Computed values

| compound | symmetry | method | remark | calculated E_gap [eV] | expt. |
|---|---|---|---|---|---|
| Rh2MgSc | P4/mmm | r2SCAN meta-GGA | - | 0.00 | - |
| Ca4Nb2O9 | P21/c | HSE06 hybrid DFT | - | 4.61 | - |
| Sm2O2S | P-3m1 | GW (G0W0@r²SCAN) | 4f levels left out | 4.71 | - |
| PtNiFe7Ta3 | P3m1 | r2SCAN meta-GGA | - | 0.00 | - |
| InLaSr2Te4 | P2/m | HSE06 hybrid DFT | - | 0.39 | - |
| Pm2NdNa3Te6 | C2/m | r²SCAN+rVV10 | 4f levels left out | 1.37 | - |
| V2NaSbO8 | C2/m | r2SCAN meta-GGA | - | 3.06 | - |
| TcAgKCl6 | P-31c | HSE06 hybrid DFT | - | 2.63 | - |
| Ru2MgAs2 | I4/mmm | r2SCAN meta-GGA | - | 0.00 | - |
| PtNi3Ca2Sb4 | P-4m2 | HSE06 hybrid DFT | - | 0.00 | - |
| TbNiSO7H3 | P212121 | HSE06 hybrid DFT | 4f levels left out | 5.40 | - |
| AuBaO2 | C2/m | HSE06 hybrid DFT | - | 2.74 | - |
| ZrSrRb2Se4 | P2/m | HSE06 hybrid DFT | - | 1.59 | - |
| Ta3AlTe6 | Pnma | HSE06 hybrid DFT | - | 0.00 | - |
| Au5Sc3 | P4/mmm | r2SCAN meta-GGA | - | 0.00 | - |
| SnIn3 | C2/m | r2SCAN meta-GGA | - | 0.00 | SnIn3 (I4/mmm): band gap 0 eV (a metal, no gap) |
| MnK2Cl2F2 | I4/mmm | HSE06 hybrid DFT | - | 5.58 | - |
| NaVNH3O3 | P63 | HSE06 hybrid DFT | - | 5.40 | - |
| C16H17NO6 | P-1 | HSE06 hybrid DFT | - | 2.97 | - |
| LiKCs2Se2 | Ibam | HSE06 hybrid DFT | - | 3.14 | - |
| InCeK2Cl8 | P2/m | HSE06 hybrid DFT | - | 3.75 | - |
| AlGa3Y3 | C2/m | r2SCAN meta-GGA | - | 0.00 | - |
| C15H10F3N5O2 | P-1 | r²SCAN+rVV10 | - | 1.78 | - |
| InFeCsCl6 | C2 | HSE06 hybrid DFT | - | 3.54 | - |
| InCaNaBr4 | Imma | HSE06 hybrid DFT | - | 3.86 | - |
| FeCr3P4 | Pm | r2SCAN meta-GGA | - | 0.00 | - |
| GaCd2NaS4 | I-42m | r2SCAN meta-GGA | - | 2.21 | - |
| ZnPt6Rh2 | P42/mnm | r2SCAN meta-GGA | - | 0.00 | - |
| Ni6TaZr | P-6m2 | r2SCAN meta-GGA | - | 0.00 | - |
| Ti2Pu2O5Se2 | I4/mmm | HSE06 hybrid DFT | - | 0.00 | - |
| V2InCs3Cl9 | C2/m | r²SCAN+U+rVV10 | - | 0.19 | - |
| SnInYCl6 | P312 | HSE06 hybrid DFT | - | 4.02 | - |